When Ni₂MnSbO₆ in P1 is calculated with r2SCAN+U, the C11 is 324 GPa, the C12 is 145 GPa, the C13 is 134 GPa, the C22 is 294 GPa, the C23 is 125 GPa and the C33 is 289 GPa.
When the Ba-Ni-Zn compound BaNi₂Zn₃ in Cmcm is calculated with r2SCAN, the C11 is 106 GPa, the C12 is 59.9 GPa, the C13 is 43.5 GPa, the C22 is 118 GPa, the C23 is 67.1 GPa and the C33 is 140 GPa.
We ran r2SCAN+U on iron(III) niobate in Pnc2 and found that its C44 is 65.7 GPa, its C55 is 67.5 GPa and its C66 is 99.3 GPa.
We ran r2SCAN on the Rh-Ag-Sn compound Rh₂AgSn in Fm3̄m and found that its C11 is 227 GPa, its C12 is 160 GPa and its C44 is 90.8 GPa.